amorphous Al3O3N, reaction Al-O + HCl → Al-Cl + H-O of one molecule with one Al-O bond, mean over 3 typical bonds by r2SCAN+rVV10 (remark: this method missed its lab check on reaction energies; a learned potential made the glass; the search is unsure in glasses with a metal; many such bonds gave no path; at some sites the attacked bond doesn't fully break) => energy of reaction from the separated gas molecule and glass, negative when energetically favored 2.52 eV
the reaction Ru(CH3NC(CH3)NCH2)(Me-amd)* → Ru(Me-amd)* + CH3NC(CH3)NCH2* on Al/Ru-terminated RuAl(110), Me-amd: N,N'-dimethylacetamidinate by optB88-vdW//rev-vdW-DF2 (remark: this method puts whole depositions too far uphill) => ΔE of reaction with adsorbates at infinite separation 0.35 eV
initially bare Mo(110), then modified (added S: 1.2 per nm²), recoil ejection of Mo from the surface, kick along the outward normal to the Mo atom, which has 10 Mo-Mo and 1 Mo-S bonds to the surface and lies 1.66 Å below the highest atom, 0.84 nm² cell at 0 K, one trajectory after a recoil of 7.748 eV by r2SCAN molecular dynamics => kinetic energy of Mo along the surface normal at t = 146.1 fs 0.76 eV, kinetic energy of Mo along the surface normal at t = 192.81 fs 0.42 eV, kinetic energy of Mo along the surface normal at t = 252.26 fs 0.26 eV
the reaction Si3H8* → SiH3SiH2SiH2* + H* on Si-terminated Mo3Si(110) precovered with 17.0 O per nm², 1.35 nm² cell by RPBE//rev-vdW-DF2 (remark: the layer has a lower arrangement that the search missed; the surface itself rearranges; counts from the reactant's rearranged layer; the top may be too high, as its layer is in a higher form than the reactant's; the search may have missed a lower arrangement of the layer; may include a further rebuilding of the surface; a lower path, on which other bonds change too, may exist; it binds differently on the clean surface) => change in transition-state energy from the clean surface, with both energies relative to the gas 2.48 eV